Calculated properties

Formula  Symmetry  Case  Functional  Remark  Result
Ru2Al3  I4/mmm  Ti on Ru's site, rich limits set by the pure elements or spontaneous vacancies, ignoring other compounds  optB86b-vdW on r2SCAN geometries  not checked against measurements  solution energy (Ru-rich, Ti from bulk Ti) 0.92 eV; solution energy (Al-rich, Ti from bulk Ti) -0.75 eV
perovskite BaTiO3 with 2 Y for Ba and 2 Al for Ti in 8 formula units  -  one quasi-random cell, stress-free, space group Cm, pseudocubic axes a ≤ b ≤ c, single domain at 0 K and fixed strain  r2SCAN+rVV10 with PBEsol's Born charges and ε∞  this method missed its lab check; the cell is polar, so this may be a frozen ferroelectric's response  mean static permittivity 76.7; static permittivity along a 93.6; static permittivity along b 93.6; static permittivity along c 42.9
α-Al2O3  R-3c  point defect Cr_Al, charge +2, spin 1/2, about C1 symmetry, nucleus: Al with 6 O at 1.82 to 2.05 Å, 2.84 Å from the atom with the most spin  PBEsol on HSE06 geometries  the sign means little, as η is near 1  quadrupole coupling eQVzz/h of ²⁷Al 2.66 MHz
bare Ge(100), with buckled dimers (p(2×2))  -  reaction Ti(NMe2)4 → Ti(NMe2)3* + NMe2* (dissociative adsorption), 1.28 nm² cell  r2SCAN+rVV10  this method missed its lab check on barriers; a higher saddle may lie on the way; the saddle covers only a later part of the step  transition-state energy (relative to the separated reactants) -1.49 eV
Al3Ti intermetallic  I4/mmm  (V_Ti–O_i) defect complex, Al3Ti-type structure  DFT-PBEsol  not checked against measurements  formation energy relative to that of O's most stable site (extreme Al-rich limit, where a native defect costs no energy) 0.00 eV; formation energy relative to that of O's most stable site (extreme Ti-rich limit, where a native defect costs no energy) 1.52 eV; formation energy relative to that of O's most stable site (chemical potentials midway between their two extremes) 0.59 eV
a shorted capacitor of polar (Pca21) Hf0.5Zr0.5O2 (001) between W(110) electrodes  -  8 cation planes thick, ordered alloy, bcc W strained to fit the film, abrupt single-domain model, polarization counted from cubic fluorite, with Mo in place of all the outermost cations and 1 O added for each outermost cation at its top interface, polarized away from the top interface  LDA on r2SCAN+rVV10 geometries  not checked against measurements; sensitive to spin  out-of-plane electric field in the film (negative if it opposes the polarization) -1.0 MV/cm
wurtzite AlN  -  (Sc_Al–Mg_Al) defect complex, charge 0, spin 1/2, about Cs symmetry, nucleus: Sc with 4 N at 2.04 to 2.05 Å, part of the defect, 4.98 Å from the atom with the most spin  r2SCAN on HSE06 geometries  not checked against measurements  quadrupole coupling eQVzz/h of ⁴⁵Sc -9.85 MHz
monoclinic HfO2  -  (Lu_Hf–La_Hf) defect complex, charge -1, spin 1/2, about C1 symmetry, nucleus: Hf with 7 O at 2.04 to 2.22 Å, 3.03 Å from the atom with the most spin  DFT-HSE06  this charge is never the stable one  net spin on the atom (in its Voronoi cell) -0.005 electrons; net d spin on the atom (in its PAW sphere) -0.004 electrons
a Si dangling bond (backed by two O and one Si) near the interface of SiO2 on Si0.75Ge0.25(110) strained to Si  -  1.4 Å into the amorphous SiO2 from interface 1, total charge 0, reaction: Si-Cl + H2O → Si-OH + HCl  DFT-HSE06  one path at one site in one model; not checked against measurements  reaction energy (final less initial state) 0.00 eV
Al8SbAs7  F-43m  point defect Au_Al, ordered alloy, 16e site, first shell of 3 As and 1 Sb atoms, mean neighbour distance 2.49 Å  r2SCAN with HSE06 band edges  spin-orbit coupling matters here, and is left out; less sure for a partly filled d or f shell; a charge may not be stable  transition level above valence band (-1/-2) 1.55 eV; transition level below conduction band (-1/-2) 0.10 eV
cristobalite-like GeSe2  I-42d  point defect Pd_Ge, growth conditions chosen to minimise the dopant's formation energy, chemical potentials of -0.69 eV (Pd) and -0.63 eV (Ge) referenced to the elements  r2SCAN+rVV10 with HSE06 band edges  not checked against measurements  formation energy with Fermi level at valence band top (charge +1) 1.79 eV; formation energy with Fermi level at valence band top (charge 0) 2.05 eV; formation energy with Fermi level at valence band top (charge -1) 2.96 eV; formation energy with Fermi level at valence band top (charge -2) 4.59 eV; formation energy with Fermi level at valence band top (charge -3) 6.79 eV; formation energy with Fermi level in mid gap 1.78 eV
hexagonal La2O3  P-3m1  point defect Cr_La, spin magnetic moments of 1 and 2 μB in charge states +2 and +1, respectively  DFT-HSE06  -  mass-weighted displacement ΔQ between the charge states (+2/+1) 2.78 amu^½ Å; largest displacement of an atom between the charge states (+2/+1) 0.18 Å
ferroelectric o-phase (Pca21) Hf0.5Zr0.5O2 (001) layer between two grounded Hf (0001) contacts  -  d = 8 cation planes, ordered cation sublattice, hcp Hf strained to be commensurate with the film, one domain, abrupt junctions, P referred to the cubic fluorite parent phase  RPBE on r2SCAN+rVV10 geometries  the same calculation in r2SCAN+rVV10 missed its lab check; the electrode is strained by up to 5.1%; includes any change in the interface's bonding  change in the electron barrier on polarization switching (pointing away from the electrode minus toward it) -0.55 eV
niobium silicide NbSi2  P6_222  molybdenum diffusion via vacancies, occupying the Nb lattice site, associated with a missing Nb atom  DFT-r2SCAN  -  Bader charge of Mo (in the lowest state) 0.24 e; magnetic moment of Mo (in the lowest state) 0 μB; relaxation volume (in the lowest state) -8.6 Å³; shortest Mo-Si distance (in the lowest state) 2.56 Å; shortest Mo-Nb distance (in the lowest state) 3.23 Å
Al(CH3)3 adsorbed on Al-precovered Mo(321) with 5.4 Al atoms per nm²  -  A = 1.11 nm²  optB88-vdW//rev-vdW-DF2  the same calculation in rev-vdW-DF2 missed its lab check on clean surfaces; an adsorbed state may be short-lived; it may split as it lands  adsorption energy (negative if bound) -1.52 eV; change in adsorption energy from the clean surface (positive if weaker) 0.85 eV
amorphous In-Ga-Zn-O (In:Ga:Zn = 1:3:6)  -  Ga atom (bonded to 4 O at 1.80 to 1.88 Å), non-defective cell, melt-quench realization 8  DFT-r2SCAN  such values missed their lab check; a learned potential made the glass  quadrupole coupling C_Q of ⁷¹Ga -15.6 MHz; field-gradient asymmetry η 0.42